Simulation summary

compound & space group & case & method & order–disorder temperature TOD from a cluster expansion (CE) of ML-potential energies [K] & temperature of complete disorder from a cluster expansion fitted to a machine-learned potential [K] & proportion of antisites at 1000 K predicted by a cluster expansion of machine learning interatomic potential energies [%] & chemical ordering energy from a cluster expansion fitted to a machine-learning potential [meV/atom] \\
\hline
AgHg2InTe4 & P-42m & pair: Ag Hg & PET-MAD, in a cluster expansion on structures that the potential relaxed and DFT didn't & 160 & 170 & 66.7 & 7 \\